LAK predicts that SnSc3C (Pm-3m, No. 221) has a calculated E_g of 0.00 eV.
HISS gives VTiCN (R3m) (at 5 GPa) a calculated E_g of 0.00 eV.
PET-OMat-S (machine-learned potential) gives AgAu2Cu2 (C2/c, No. 15) (-0.75% biaxial strain in the (001) plane) (remark: without LO-TO splitting) a top zone-centre optical mode of 195 cm⁻¹.
SevenNet-0 (machine-learned potential) gives Bi2S3 (R-3c, No. 167) (+1.6% uniaxial strain along [0001]) a lowest Γ-point phonon frequency excluding acoustic modes (imaginary reported as negative) of 19.50 cm⁻¹.